| Formula | Symmetry | Case | Functional | Calculated bandgap energy [eV] | experiment |
|---|---|---|---|---|---|
| Ta₂NbN₃ | P6̄, #174 | (101̄0)-plane biaxial strain: -1% | PBE | 0.00 | - |
| Bi2SSeTe | R3m | R3m order with 100% unlike pairs | revPBE+D3(BJ) | 0.25 | - |
| LiNbO3-type MgSiO₃ | - | uniaxial [0001] strain of +3%, laterally clamped | HSE06@PBE | 6.40 | unstrained MgSiO3 (enstatite, Pbca): band gap = 8.8 eV (300 K, normal-incidence specular reflectance) |
| K3Ca2SbO6 | Fddd | -3.6% uniaxial strain along [010], other dimensions held | LDA | 2.91 | - |